DFT results

formula & symmetry & system & theory & remark & result \\
\hline
excess Mn atom in non-crystalline HfO₂ & - & charge +3, mean over cells' lowest sites & DFT (r2SCAN) & this method missed its lab check; a learned potential made the glass & separation of the manganese atom from its closest neighbor 1.84 Å \\
Ge & Fd-3m & Mn dopant on the Ge lattice site at the Shockley partial with 90° between its line and Burgers vector, Burgers vector 1/6⟨112⟩, line along ⟨110⟩, glide plane (111), core structure: glide set, with the single-period reconstruction, one defect per 16.1 Å of line & DFT (r2SCAN) & - & distance between manganese and its closest atom in the bulk, charge -2 2.44 Å; q_Löwdin(Mn), bulk, defect charge -2 1.01 e; local magnetic moment of Mn in the bulk host, charge state -2 (Hirshfeld partitioning) 4.19 μ_B \\
GaAs & F-43m & manganese on the gallium site at the undissociated screw dislocation, Burgers vector 1/2⟨110⟩, line along ⟨110⟩, core structure: glide set, reconstructed with a double period, one defect per 16.0 Å of line & DFT (r2SCAN) & - & distance between manganese and its closest atom in the bulk, charge -1 2.49 Å; q_Löwdin(Mn), bulk, defect charge -1 1.06 e; local magnetic moment of Mn in the bulk host, charge state -1 (Hirshfeld partitioning) 4.35 μ_B \\
W & Im-3m & Mn on W's site at the ⟨100⟩ edge dislocation, Burgers vector ⟨100⟩, line along ⟨011⟩, glide plane (011), one defect per 8.9 Å of line & DFT (PBEsol) & - & Mn nearest-neighbour distance in bulk 2.71 Å; Löwdin atomic charge on Mn (bulk) 0.44 e; Hirshfeld magnetic moment of Mn in the bulk 1.85 μ_B \\